Q: What does r2SCAN+SOC give for Y6Bi2Sb3Te (No. 2)?
A: The density of states within about 0.4 eV of the Fermi level is 0.225 states/eV per atom.

Q: What does HISS give for WRh5 (No. 189)?
A: The density of states within about 0.4 eV of the Fermi level is 0.683 states/eV per atom.

Q: What does PBEsol+DMFT give for a zinc substitutional on platinum in FeCoPtNi5 (No. 123) (1 of 4 replaced)?
A: The largest lasting moment of a d shell in the paramagnet is 2.569 μB and the largest instantaneous moment of a d shell is 2.779 μB.

Task: estimate the HSE06 result for Lu3Ni2PdPb3 (No. 189).
Answer: density of states within about 0.4 eV of the Fermi level 0.351 states/eV per atom and energy of mixing from LuNiPb and LuPdPb in the P-62m structure 30.67 meV/atom

Task: estimate the HSE06 result for V7Al (No. 166).
Answer: density of states within about 0.4 eV of the Fermi level 0.885 states/eV per atom

Q: What does HSE06 give for the (10-10) face of Sc2Ir3Ga (No. 164) (7.6 Å slab)?
A: The density of states within about 0.2 eV of the Fermi level is 0.412 states/eV per atom.

Q: What does rev-vdW-DF2 give for NbW3Mo2 (No. 74) (remark: doubtful: it includes the strain energy of another functional's geometry)?
A: The energy of formation is -0.1 eV/atom.

Q: What does PBEsol give for BaCu2Al (C2/m)?
A: The volume is 22 Å³/atom.

Task: estimate the r²SCAN result for a neutral platinum vacancy (site 3 of 4) in Hf2Pt9Bi (No. 123) (24 atoms/cell).
Answer: mean outward shift of the defect site's first shell of neighbours -0.033 Å and largest shift of a host atom 0.132 Å

Task: estimate the PBEsol result for Sb substituting for Se (site 5 of 6) in Cd3Hg2ZnSe6 (Pm) (1 in 12) (remark: doubtful: the moment doesn't fit the electron count, so bands are partly filled on this k-mesh).
Answer: net spin moment of the cell 0.627 μB and largest spin moment on one atom 0.146 μB

Task: estimate the vdW-DF2 result for ordered In0.25Al0.125Ga0.625P0.75Sb0.25 (No. 8) (remark: doubtful: it includes the strain energy of another functional's geometry).
Answer: energy of formation -0.2 eV/atom

Q: What does AM05 give for neutral antisite antimony on the iron sublattice in BaFe4Sb12 (No. 204) (34-atom simulation cell, with respect to the elemental phases) (remark: doubtful: it includes the strain energy of another functional's geometry)?
A: The defect formation energy is 0.9 eV.

Task: estimate the r2SCAN+SOC result for AuAl (No. 162).
Answer: density of states within about 0.4 eV of the Fermi level 0.195 states/eV per atom

Q: What does r2SCAN+SOC give for a gallium substitutional on zinc in La3ZnO6 (No. 36) (1 of 4 replaced)?
A: The density of states within about 0.4 eV of the Fermi level is 0.785 states/eV per atom.

Task: estimate the rVV10 result for a two-dimensional structure of ordered W0.5Mo0.5S0.5Se1.5 (No. 11) (4 ML).
Answer: ionization energy 4.9 eV

Q: What does r²SCAN give for Sr4RhAg (No. 15)?
A: The energy of formation is -0.2 eV/atom.

Task: estimate the r²SCAN result for the (1 0 0) face of CdHg2Te3 (No. 119) (9.2 Å slab).
Answer: electron affinity 4.2 eV

Task: estimate the r2SCAN+rVV10 result for the (0 0 1) face of VCr3 (No. 63) (8.1 Å slab).
Answer: work function 5.0 eV

Q: What does HSE06 give for the (1 0 0) face of KFeAgF6 (No. 5) (11.8 Å slab)?
A: The computed band gap is 2.4 eV.

Q: What does PBEsol give for ordered Cd0.5Zn0.5O (No. 1)?
A: The volume is 14 Å³/atom.

Task: estimate the HSE06 result for a copper substitutional on silicon in La3PdAl3Si2 (No. 157) (1 of 12 replaced).
Answer: density of states within about 0.4 eV of the Fermi level 0.370 states/eV per atom

Task: estimate the SevenNet-0 (machine-learned potential) result for ordered CdS0.75Se0.25 (No. 12).
Answer: energy of formation -0.5 eV/atom

Q: What does r2SCAN+SOC give for ordered Sc3As2Te0.5S0.5 (No. 12)?
A: The computed band gap is 0.0 eV.

Q: What does HSE06 give for an arsenic substitutional on lead (11-fold site) in Ba3Pb5 (No. 63) (1 of 20 replaced)?
A: The density of states within about 0.4 eV of the Fermi level is 0.383 states/eV per atom.